{"compound": "Zn5HgTe6", "space_group": "P31m", "method": "HSE", "remark": "doubtful: it includes the strain energy of another functional's geometry", "energy of mixing from ZnTe and HgTe in the P63mc structure [meV/atom]": 2.293}